Simulation summary

- orthorhombic CaLa3Pt2 in Pmc2_1: r2SCAN lanthanum 5d occupation number per atom 2.4, E_F-referenced center of mass of the occupied La 5d partial DOS -1.93 eV, lanthanum 4f occupation number per atom 0.2, E_F-referenced center of mass of the occupied La 4f partial DOS -2.22 eV, platinum 5d occupation number per atom 8.9, E_F-referenced center of mass of the occupied Pt 5d partial DOS -3.43 eV
- tetragonal SrNiRhSn2 in P4/nmm: r2SCAN tin 5p occupation number per atom 3.0, E_F-referenced center of mass of the occupied Sn 5p partial DOS -2.89 eV
- monoclinic La2FeSi2 in C2/m: r2SCAN lanthanum 5d occupation number per atom 2.3, E_F-referenced center of mass of the occupied La 5d partial DOS -2.14 eV, lanthanum 4f occupation number per atom 0.2, E_F-referenced center of mass of the occupied La 4f partial DOS -1.59 eV, iron 3d occupation number per atom 6.7, E_F-referenced center of mass of the occupied Fe 3d partial DOS -2.72 eV
- orthorhombic Ca2Ni in Cmcm: r2SCAN nickel 3d occupation number per atom 9.1, E_F-referenced center of mass of the occupied Ni 3d partial DOS -1.59 eV
- CaLaPt2Zn2 in P-3m1: r2SCAN lanthanum 5d occupation number per atom 2.3, E_F-referenced center of mass of the occupied La 5d partial DOS -2.77 eV, lanthanum 4f occupation number per atom 0.2, E_F-referenced center of mass of the occupied La 4f partial DOS -2.24 eV, platinum 5d occupation number per atom 9.3, E_F-referenced center of mass of the occupied Pt 5d partial DOS -3.22 eV
- LaRh2GaSi in P4/nmm: r2SCAN lanthanum 5d occupation number per atom 2.1, E_F-referenced center of mass of the occupied La 5d partial DOS -2.90 eV, lanthanum 4f occupation number per atom 0.2, E_F-referenced center of mass of the occupied La 4f partial DOS -2.04 eV, rhodium 4d occupation number per atom 8.4, E_F-referenced center of mass of the occupied Rh 4d partial DOS -2.96 eV
- Rb2WO4 in C2/m: r2SCAN rubidium 4p occupation number per atom 6.0, Rb 4p-band center vs. VBM (occupied states) -8.33 eV, tungsten 5d occupation number per atom 3.2, W 5d-band center vs. VBM (occupied states) -2.93 eV, oxygen 2p occupation number per atom 4.9, O 2p-band center vs. VBM (occupied states) -1.41 eV
- ZrNb2 in I4/mmm: r2SCAN zirconium 4d occupation number per atom 3.0, E_F-referenced center of mass of the occupied Zr 4d partial DOS -1.48 eV, niobium 4d occupation number per atom 4.3, E_F-referenced center of mass of the occupied Nb 4d partial DOS -1.55 eV
- orthorhombic ordered Ga0.375Al0.625 in Cmmm: r2SCAN gallium 4s occupation number per atom 1.2, E_F-referenced center of mass of the occupied Ga 4s partial DOS -5.75 eV, gallium 4p occupation number per atom 2.1, E_F-referenced center of mass of the occupied Ga 4p partial DOS -4.48 eV, aluminum 3p occupation number per atom 1.9, E_F-referenced center of mass of the occupied Al 3p partial DOS -4.79 eV
- orthorhombic InGeF5 in Immm: r2SCAN germanium 4p occupation number per atom 0.7, Ge 4p-band center vs. VBM (occupied states) -4.37 eV, fluorine 2p occupation number per atom 5.6, F 2p-band center vs. VBM (occupied states) -3.55 eV
- LaZnSn in P-6m2: r2SCAN tin 5s occupation number per atom 1.4, E_F-referenced center of mass of the occupied Sn 5s partial DOS -7.64 eV, tin 5p occupation number per atom 3.4, E_F-referenced center of mass of the occupied Sn 5p partial DOS -2.22 eV
- trigonal Bi3PoCl7 in P3m1: r2SCAN+rVV10 bismuth 6s occupation number per atom 2.0, Bi 6s-band center vs. VBM (occupied states) -9.57 eV, bismuth 6p occupation number per atom 2.0, polonium 6p occupation number per atom 4.1, Po 6p-band center vs. VBM (occupied states) -0.97 eV, chlorine 3p occupation number per atom 5.4
- tetragonal Y2HfN3 in I4/mmm: r2SCAN yttrium 4d occupation number per atom 1.6, E_F-referenced center of mass of the occupied Y 4d partial DOS -3.95 eV, hafnium 5d occupation number per atom 2.2, E_F-referenced center of mass of the occupied Hf 5d partial DOS -4.25 eV, nitrogen 2p occupation number per atom 4.2, E_F-referenced center of mass of the occupied N 2p partial DOS -4.20 eV
- orthorhombic Pd5PtZn6 in Immm: r2SCAN palladium 4d occupation number per atom 9.6, E_F-referenced center of mass of the occupied Pd 4d partial DOS -3.35 eV, platinum 5d occupation number per atom 9.3, E_F-referenced center of mass of the occupied Pt 5d partial DOS -3.58 eV, zinc 3d occupation number per atom 10, E_F-referenced center of mass of the occupied Zn 3d partial DOS -7.53 eV
- orthorhombic Ca2Pt5Ag5 in Pmmm: r2SCAN platinum 5d occupation number per atom 9.2, E_F-referenced center of mass of the occupied Pt 5d partial DOS -2.78 eV, silver 4d occupation number per atom 9.8, E_F-referenced center of mass of the occupied Ag 4d partial DOS -4.90 eV
- cubic MgVRhIr in F-43m: r2SCAN vanadium 3d occupation number per atom 3.8, E_F-referenced center of mass of the occupied V 3d partial DOS -2.68 eV, rhodium 4d occupation number per atom 8.5, E_F-referenced center of mass of the occupied Rh 4d partial DOS -3.27 eV, iridium 5d occupation number per atom 8.2, E_F-referenced center of mass of the occupied Ir 5d partial DOS -3.55 eV
- tetragonal Y4Ru3Ga in P4/mmm: r2SCAN gallium 4p occupation number per atom 2.2, E_F-referenced center of mass of the occupied Ga 4p partial DOS -2.19 eV
- tetragonal BaAg6Bi2 in P4/mmm: r2SCAN+rVV10 bismuth 6p occupation number per atom 4.1, E_F-referenced center of mass of the occupied Bi 6p partial DOS -2.51 eV
- orthorhombic Cs3Zn(NO3)I4 in Pnma: r2SCAN+rVV10 cesium 5p occupation number per atom 6.0, Cs 5p-band center vs. VBM (occupied states) -6.78 eV, zinc 3d occupation number per atom 10, Zn 3d-band center vs. VBM (occupied states) -5.84 eV, nitrogen 2p occupation number per atom 1.8, N 2p-band center vs. VBM (occupied states) -8.15 eV
- monoclinic Ba2In3Sn2 in C2/m: r2SCAN tin 5s occupation number per atom 1.5, E_F-referenced center of mass of the occupied Sn 5s partial DOS -7.01 eV, tin 5p occupation number per atom 3.0, E_F-referenced center of mass of the occupied Sn 5p partial DOS -2.22 eV
- orthorhombic NdTe2Se in Cmcm: r2SCAN+rVV10 neodymium 5d occupation number per atom 1.9, tellurium 5s occupation number per atom 1.9, E_F-referenced center of mass of the occupied Te 5s partial DOS -11.46 eV, tellurium 5p occupation number per atom 4.1, E_F-referenced center of mass of the occupied Te 5p partial DOS -3.20 eV, selenium 4p occupation number per atom 4.7
- hexagonal ScRh3 in P6_3/mmc: r2SCAN scandium 3d occupation number per atom 1.8, E_F-referenced center of mass of the occupied Sc 3d partial DOS -2.43 eV, rhodium 4d occupation number per atom 8.3, E_F-referenced center of mass of the occupied Rh 4d partial DOS -2.54 eV
- orthorhombic BaIrGe2 in Cmcm: r2SCAN germanium 4p occupation number per atom 3.0, E_F-referenced center of mass of the occupied Ge 4p partial DOS -3.20 eV
- rhombohedral Li2PbSnBr6 in R3: r2SCAN+rVV10 lead 6s occupation number per atom 2.0, Pb 6s-band center vs. VBM (occupied states) -6.76 eV, lead 6p occupation number per atom 1.4, tin 5s occupation number per atom 1.9, Sn 5s-band center vs. VBM (occupied states) -4.68 eV, tin 5p occupation number per atom 1.4
- rhombohedral RhTi3Se6 in R-3: r2SCAN rhodium 4d occupation number per atom 8.1, E_F-referenced center of mass of the occupied Rh 4d partial DOS -2.81 eV, titanium 3d occupation number per atom 2.8, E_F-referenced center of mass of the occupied Ti 3d partial DOS -2.82 eV, selenium 4p occupation number per atom 4.5, E_F-referenced center of mass of the occupied Se 4p partial DOS -3.83 eV
- SrPt2SnGe in P4/nmm: r2SCAN germanium 4s occupation number per atom 1.6, E_F-referenced center of mass of the occupied Ge 4s partial DOS -9.18 eV, germanium 4p occupation number per atom 3.0, E_F-referenced center of mass of the occupied Ge 4p partial DOS -3.84 eV
- C14H28N2O4 in P-1: r2SCAN+rVV10 nitrogen 2p occupation number per atom 3.9, N 2p-band center vs. VBM (occupied states) -6.58 eV
- trigonal GaSnAsO6 in P-31c: r2SCAN gallium 4s occupation number per atom 0.5, Ga 4s-band center vs. VBM (occupied states) -5.98 eV, gallium 4p occupation number per atom 0.7, Ga 4p-band center vs. VBM (occupied states) -3.80 eV, tin 5s occupation number per atom 0.7, Sn 5s-band center vs. VBM (occupied states) -6.93 eV
- cubic Ba3Lu2Zn5O11 in F-43m: r2SCAN barium 5p occupation number per atom 5.9, Ba 5p-band center vs. VBM (occupied states) -11.65 eV, lutetium 5d occupation number per atom 1.3, Lu 5d-band center vs. VBM (occupied states) -2.60 eV, lutetium 4f occupation number per atom 14, Lu 4f-band center vs. VBM (occupied states) -1.67 eV
- rhombohedral Sr2CaPd8Pt in R-3m: r2SCAN palladium 4d occupation number per atom 9.4, E_F-referenced center of mass of the occupied Pd 4d partial DOS -2.52 eV, platinum 5d occupation number per atom 9.2, E_F-referenced center of mass of the occupied Pt 5d partial DOS -2.87 eV
- tetragonal Sc5Mg4Hf in P4/mmm: r2SCAN scandium 3d occupation number per atom 2.0, E_F-referenced center of mass of the occupied Sc 3d partial DOS -1.00 eV, hafnium 5d occupation number per atom 3.2, E_F-referenced center of mass of the occupied Hf 5d partial DOS -1.17 eV
- orthorhombic Ag5ZnAl in Cmcm: r2SCAN silver 4d occupation number per atom 9.8, E_F-referenced center of mass of the occupied Ag 4d partial DOS -5.14 eV, zinc 3d occupation number per atom 10, E_F-referenced center of mass of the occupied Zn 3d partial DOS -7.63 eV, aluminum 3p occupation number per atom 2.8, E_F-referenced center of mass of the occupied Al 3p partial DOS -3.22 eV